Simulation summary

| Compound | Space group | Case | Functional | Remark | Result |
|---|---|---|---|---|---|
| amorphous Si2N2O with 1.7 NH2, 3.4 OH and 3.4 NH per nm² | - | reaction N-H* + BCl3 → N-BCl2* + HCl, 1.18 nm² cell | HSE06-D3(BJ)//r2SCAN+rVV10 | not checked against measurements; its edge-sharing tetrahedra may be unusually reactive; one patch of a glass that a learned potential made; the adsorbed by-product has given its proton to another atom; the slab has a lower form | reaction energy (from the separated reactants to the adsorbed products) -1.17 eV; desorption energy of the gaseous product 0.67 eV |
| electron-impact cracking of WH2Cl gas to WHCl⁺ + H + 2e⁻ | - | - | ωB97M-V//ωB97X-D3(BJ) | not checked against measurements | thermochemical threshold energy at 0 K 11.16 eV |
| H/Si(001)-(2×1), H-covered everywhere but the reaction site | - | reaction SiH2Cl2(g) → SiHCl2* + H* (dissociative adsorption) at the two atoms of one dimer (bare Ge and bare Ge), 2.36 nm² cell | r2SCAN+rVV10 | - | zero-point correction to the activation barrier (from the adsorbed state) -0.04 eV; zero-point correction to the transition-state energy (relative to the separated reactants) -0.03 eV; zero-point correction to the adsorption energy before reaction 0.02 eV; zero-point correction to the reaction energy (from the separated reactants to the product) 0.01 eV |
| Pca2₁ ZrO2 with 12.5% In on cation sites, compensated by vacancies on 3.12% of O sites | - | stress-free, one quasi-random Zr28In4O62 cell, uniform polarization reversal with the polar and spacer layers swapping roles | LDA | not checked against measurements | switching barrier 40.6 meV per formula unit; energy of the reversed state relative to the start, with the dopants left in place 28.9 meV per formula unit; spontaneous polarization (half the charge switched along c) 45.7 μC/cm² |
| HgHf2 | I4/mmm | r2SCAN structure | GGA-PBEsol | the lattice has imaginary phonons at 295 K in one or more functionals | mean Fermi velocity 4.35 ×10⁵ m/s |
| OH-covered wurtzite CoO(0001) (5.7 bridging OH/nm²) as a model for the native oxide on Co | - | full inhibitor layer of butylphosphonic acid (bound by BuPO3H2 → PC4H10O3* + H*), 1.40 nm² cell, 2.8 molecules per nm² | r2SCAN+rVV10 | some protons have moved | highest occupied level of the slab (relative to vacuum) -3.76 eV; lowest unoccupied level of the slab (relative to vacuum) -2.79 eV |
| bare (110) face of tungsten | - | reaction [C4H10O3P]H* + MoCl5 → [C4H10O3P]MoCl4* + HCl at a full inhibitor layer of butylphosphonic acid (bound by BuPO3H2 → PC4H10O3* + ½ H2; 5.4 per nm²), 1.48 nm² cell, gas at 10 Pa | transition-state theory on optB88-vdW//r2SCAN+rVV10 | not checked against measurements; each molecule is taken to wait as the bound ion; from a constrained structure, not a true saddle; the adsorbed precursor is ionized, so this holds only at about one per cell; with estimated vibrations | log10 of the net rate per site in s⁻¹, ignoring competing reactions (250 °C) -14.2; log10 of the net rate per site in s⁻¹, ignoring competing reactions (400 °C) -8.6; log10 of the net rate per site in s⁻¹, ignoring competing reactions (550 °C) -6.5 |
| SiC | P63mc | recoiling Si atom, 4H polytype, on one of the polytype's inequivalent sites, bonded to 4 C, 192-atom cell at 0 K, kicked about 3° off the line of one of its bonds, away from that neighbour, 69° from pointing at a bonded neighbour, 69° from the c axis, on a line that passes 1.6 Å from the C atom 3.2 Å ahead | r2SCAN molecular dynamics | not checked against measurements | threshold displacement energy (for any lasting damage) 23.7 eV; threshold displacement energy (for a Frenkel pair, not necessarily of the struck atom) 23.7 eV |
| elementary step Mo(NH3)F2* → MoF2* + NH3* on the Mo/N termination of β-Mo2N(001) | - | - | optB88-vdW//rev-vdW-DF2 | this method puts whole depositions too far uphill; the program warned about an electronic state | reaction energy (each species adsorbed separately) -0.04 eV |
| oxidative attack of H2O2 on the Si–Si bond of the SiGe model cluster SiH(GeH3)2-SiH3 in aqueous solution | - | 3 further explicit waters, etchant at 1 mol/L, an alternative to the lowest path found, multistep oxidation | ωB97M-V/SMD//B3LYP-D4 | this method missed its lab check | Gibbs energy barrier at 25 °C (largest rise from the reactants or any minimum reached first) 134.3 kJ/mol |
| SrBi3 | Pm-3m | r2SCAN structure | r2SCAN + Boltzmann transport with a constant mean free path | not checked against measurements; without dispersion, so weakly bound layers or chains may lie too far apart | transverse orbital magnetoresistance Δρ/ρ (averaged over three axes, with field times mean free path at 100 T nm) 1.6 %; transverse orbital magnetoresistance Δρ/ρ (averaged over three axes, with field times mean free path at 1000 T nm) 41 %; longitudinal orbital magnetoresistance Δρ/ρ (averaged over three axes, with field times mean free path at 100 T nm) 0.73 %; longitudinal orbital magnetoresistance Δρ/ρ (averaged over three axes, with field times mean free path at 1000 T nm) 12 % |
| one-atom-thick Pd film lattice-matched to Cu(111) | - | - | r2SCAN+rVV10 | the added element's arrangement is assumed | d-band centre of top-layer Pd relative to the Fermi level -2.60 eV |
| bare RuAl(110) | - | C atom (in C8H10O2Ru; bonded to 2 H, C and Ru; one of 2 alike) of reacted tricarbonyl(2,3-dimethylbutadiene)ruthenium (split into C8H10O2Ru (on Al and Ru) and CO (on Ru)), coverage 1.00 per nm² | r2SCAN ΔSCF on r2SCAN+rVV10 geometries | its lab check passed, but had no case like this; other products may be lower; a charge-transfer final state, so the main line may lie higher | core-level C 1s binding energy (from the Fermi level, calibrated to one measured line) 283.34 eV |
| aminated m-HfO2(001) with 3.8 bridging NH2/nm² and 3.8 bridging OH/nm² | - | surface Hf atom (bonded to 5 O and N, and to O of the adsorbate; 1.2 Å below the adsorbate-free surface's top heavy atom) beside reacted acetic acid (split into C2H3O2 (on Hf) and H (on N)), coverage 0.95 per nm² | r2SCAN ΔSCF on r2SCAN+rVV10 geometries | its lab check passed, but had no case like this; the surface is metastable, as it has a lower form; its calibration, in a metal, may not carry over; other products may be lower; less sure for a transition metal in a compound | core-level Hf 4f7/2 binding energy (from the vacuum level of the adsorbate-free surface, calibrated to one measured line) 20.82 eV |
| peroxide O-O bond arising from self-trapping of holes (net charge +2) in low-density InGaZnO4 glass (ρ = 5.53 g·cm⁻³) | - | mean over sites at the top of the valence band | HSE06 (relaxed in HSE06) | a learned potential made the glass; not checked against measurements, and a related check on crystals missed | effective correlation energy U -0.64 eV |
| gaseous MeCN | - | name: acetonitrile | binary-encounter-Bethe (BEB) theory on Hartree-Fock orbitals with an ωB97M-V threshold | not checked against measurements | electron energy at the peak of the ionization cross section 82 eV |
| the gas-phase dissociative electron attachment e⁻ + SnO(OH) → Sn(OH) + O⁻ | - | - | r2SCAN-D4//ωB97X-D3(BJ) | not checked against measurements | thermochemical threshold energy at 0 K 2.23 eV |
| 2-atom Ni cluster on hydroxylated α-Al2O3(0001), with 15.3 bridging OH per nm² | - | lowest form found, unreacted with the surface | GGA-PBEsol | the same calculation in r2SCAN+rVV10 missed its lab check | binding energy per atom against isolated adatoms (positive if bound) 0.91 eV; energy to detach one atom as an isolated adatom 1.83 eV; energy per atom relative to the bulk metal 3.05 eV; binding energy per atom against free atoms (positive if bound) 2.41 eV |
| clean CoSi2(111) with the surface stacking sequence Si/Co/Si | - | surface Si atom (bonded to 3 Co and 3 Si, and to F of the adsorbate; 0.1 Å below the adsorbate-free surface's top heavy atom; one of 2 alike) beside reacted SF4 (split into FS (on Co and Si) and 3 × F (on Si)), coverage 0.91 per nm² | r2SCAN+rVV10 | other products may be lower | shortest bond length Si-Co 2.32 Å; longest bond length Si-Co 2.36 Å; shortest bond length Si-Si 2.49 Å; longest bond length Si-Si 2.55 Å; bond length Si-F (to the adsorbate) 1.60 Å |
| α-cristobalite SiO2(101) with 4.9 Si-CH3 per nm² and adsorbed AsH3 | - | coverage 0.61 per nm², intact | r2SCAN+rVV10 | - | deformation energy of the surface 0.00 eV; deformation energy of the adsorbate 0.00 eV; interaction energy of the deformed adsorbate and surface -0.18 eV; nonlocal dispersion term of the adsorption energy -0.12 eV; zero-point energy change on adsorption 0.03 eV; highest harmonic wavenumber of the adsorbate 2216 cm-1 |
| gas-phase reaction BMe2(OSiH3) → BMe(OSiH3) + Me | - | - | r2SCAN-D4//PBE0-D3(BJ) | not checked against measurements | bond dissociation enthalpy at 298 K 397.2 kJ/mol |
| intermediate in the aqueous oxidation of the Si-Si bond of SiH2(OH)-SiH2OH (a cluster model of silicon) by peracetic acid | - | 3 further explicit waters, etchant at 1 mol/L, multistep oxidation; at this point: adduct | B3LYP-D4/C-PCM | - | Si-Si distance (bond to the leaving group) 2.379 Å |
| (11-21)[1-100] symmetric tilt grain boundary of hcp Os | - | - | PBEsol + SOC + Landauer transport | the same calculation in r2SCAN missed its lab check | specific resistance 0.586 fΩ m²; mean electron reflection probability 41.5 %; Landauer conductance per area 0.7072 ×10¹⁵ S/m² |
| bare NiAl(110) | - | - | r2SCAN+rVV10 | - | work function 4.87 eV |
| O interstitial in 3:1:1 (In:Ga:Zn) amorphous In-Ga-Zn oxide | - | at a site where it rests at charge 0 as a peroxide ion, with O bonded to In at 2.16 Å, In at 2.26 Å, In at 2.42 Å, and O bonded to In at 2.23 Å, In at 2.30 Å, In at 2.35 Å | DD-PBE0 | a learned potential made the glass; not checked against measurements, and a related check on crystals missed; a single hole may be bound too weakly; one site in one model | effective correlation energy U -0.80 eV |
| bare Mo(110) | - | reaction Si(NCO)4 → Si(NCO)3* + NCO*, 1.12 nm² cell | rev-vdW-DF2//r2SCAN+rVV10 | r2SCAN+rVV10 missed its lab check on barriers | activation barrier (from the adsorbed state) 0.92 eV; transition-state energy (relative to the separated reactants) -3.75 eV |
| isolated Mn⁰–Ta⁰ atom pair | - | lowest electronic state found, head-on collision, by centre-of-mass energy | scalar-relativistic MP2 | not checked against measurements; lacks spin-orbit coupling, which matters here; less sure, as one determinant describes the pair poorly; far from CCSD(T), as second order isn't enough | distance of closest approach (at 1 eV) 1.391 Å; distance of closest approach (at 3 eV) 1.372 Å; distance of closest approach (at 10 eV) 1.315 Å; distance of closest approach (at 30 eV) 1.205 Å |
| charge-compensated Ba-doped tetragonal Hf0.5Zr0.5O2 (P42/nmc) with Ba on 9.38% of cation sites and vacancies on 4.69% of O sites | - | stress-free, one quasi-random Zr15Hf14Ba3O61 cell | r2SCAN+rVV10 | not checked against measurements; the tetragonal cell is distorted, and is tetragonal only on average | Hill bulk modulus 169 GPa; Hill shear modulus 74 GPa |
| GaN | F-43m | substitutional Mg on the Ga site at the (111) intrinsic stacking fault, charge -1 | r²SCAN | not checked against measurements | segregation energy (on the site nearest the fault plane, negative if bound, from the side of the polar fault on which the guest's energy is lower) 0.045 eV; segregation energy (on the lowest site near the fault, negative if bound, from the side of the polar fault on which the guest's energy is lower) -0.008 eV |
| free-standing (100) slab of polar orthorhombic (Pca21) Hf0.5Zr0.5O2 with 4 cation layers | - | polar axis c, Hf and Zr in alternate planes, with 2 × (O replaced by 2 F) on each face per 26 Å² cell | r2SCAN+rVV10 | not checked against measurements | spacing between cation layers 1 and 2 (counted from the polarization's positive face) 2.645 Å; spacing between cation layers 2 and 3 (counted from the polarization's positive face) 2.623 Å; spacing between cation layers 3 and 4 (counted from the polarization's positive face) 2.651 Å |
| H interstitial near the interface of fully strained Al0.5Ga0.5N on GaN(0001) | - | 5.3 Å into the GaN from interface 1, the Ga face, (0001), of GaN against Al0.5Ga0.5N, bonded to 1 N at charge +1, bonded to 3 Ga at charge -1 | HSE | one site in one model; this method missed its lab check | transition level above valence band of GaN (+1/-1) 2.91 eV; transition level below conduction band of GaN (+1/-1) 0.30 eV; transition level above valence band of Al0.5Ga0.5N (+1/-1) 3.36 eV; transition level below conduction band of Al0.5Ga0.5N (+1/-1) 0.78 eV |
| Zr atom adsorbed on divacancy-defective free-standing graphene | - | - | rev-vdW-DF2 on r2SCAN+rVV10 geometries | the same calculation in r2SCAN+rVV10 missed its lab check | binding energy (at its deepest site, against the free atom, positive if bound) 7.94 eV; energy relative to the free atom (at the transition state for passing through) -5.59 eV; energy relative to an adatom on the pristine sheet (at its deepest site) -5.78 eV; energy relative to an adatom on the pristine sheet (at the transition state for passing through) -3.44 eV |